First-principles data

DFT-PBEsol gives ZrNi2Cd5 (I4/mmm) (cell parameters taken from ZrNi2Al5) a density of states within about 0.2 eV of the Fermi level of 0.622 states/eV per atom.